DFT results

La5SeSn3(0001) (P63/mcm); r²SCAN+rVV10; surface energy: 1.0 J/m2
Cr2Si(101) (I4/mcm); r2SCAN meta-GGA; surface energy: 1.6 J/m2
FeIr2Li(100) (Fm-3m); r2SCAN meta-GGA; surface energy: 2.4 J/m2
BNiW(001) (Pnma), spin-restricted; r2SCAN meta-GGA; surface energy: 3.3 J/m2
As23Te2S24Br23 (P1), (101) surface; r²SCAN+rVV10; surface energy: 0.2 J/m2
BeO32Sr15(201) (Cm); r2SCAN meta-GGA; surface energy: 0.7 J/m2
Cd2Sn5Te8(0001) (R-3m); r2SCAN meta-GGA; surface energy: 0.1 J/m2
Mg22SnTe24(001) (Amm2); r²SCAN+rVV10; surface energy: 0.6 J/m2
Al4B2Mg2O11(31-1) (C2/c); r2SCAN meta-GGA (remark: perhaps lowered by a distortion); surface energy: 1.1 J/m2
Ac2O3(100) (Pnma); r²SCAN+rVV10; surface energy: 0.9 J/m2
N3Nb2Ta(10-10) (P-6m2); r2SCAN meta-GGA; surface energy: 2.9 J/m2
RhSe3Y4(100) (I-43m); r2SCAN meta-GGA; surface energy: 0.7 J/m2
BaIn2Pd(010) (Cmcm); r2SCAN meta-GGA; surface energy: 0.6 J/m2
C3Mo2W2(10-11) (P63/mmc); r2SCAN meta-GGA; surface energy: 3.3 J/m2
cubic antiperovskite ClLi3O(100); r2SCAN meta-GGA; surface energy: 0.5 J/m2
NaCuZnTe2 (P3m1), (10-12) surface; r2SCAN meta-GGA (remark: may be polar); surface energy: 0.3 J/m2
N2O7Ta2Ti7(340) (Amm2); r2SCAN meta-GGA; surface energy: 2.1 J/m2
Ca6Mg23(331) (Fm-3m); DFT (PBEsol); surface energy: 0.8 J/m2
Co2HfTa3(012) (Fmm2), spin-restricted; r2SCAN meta-GGA; surface energy: 2.7 J/m2
AuPt3Si(102) (P4/nmm); r2SCAN meta-GGA; surface energy: 1.6 J/m2
Ge4Hf3Sc2(100) (Pnma); r2SCAN meta-GGA; surface energy: 1.6 J/m2
Bi5GdGe5MnTe15(010) (Cm); r²SCAN+rVV10; surface energy: 0.5 J/m2
BeCd3S4(110) (I-42m); r2SCAN meta-GGA; surface energy: 0.5 J/m2
Na2CaMo6Se8 (P1), (-131) surface; r2SCAN meta-GGA (remark: may be polar); surface energy: 0.5 J/m2
Rb3S15Sc7Zr3(001) (Cm); r2SCAN meta-GGA; surface energy: 0.3 J/m2
MgNa2Se4Si(100) (C2); r2SCAN meta-GGA; surface energy: 0.3 J/m2
ErPd3Ge2 (C2/m), (101) surface; r2SCAN meta-GGA; surface energy: 1.3 J/m2
Ni3InN (Pm-3m), (210) surface, no spin; r²SCAN+rVV10; surface energy: 1.9 J/m2
ordered Ba0.5Sr1.5Ge(10-1) (P21/m); r2SCAN meta-GGA; surface energy: 0.6 J/m2
L21 AlNbRu2(331); r2SCAN meta-GGA; surface energy: 3.1 J/m2
B7F64GdSb8(010) (Pm); r²SCAN+rVV10; surface energy: 0.0 J/m2
N24Ta7Zr9(0001) (R-3); r2SCAN meta-GGA; surface energy: 1.4 J/m2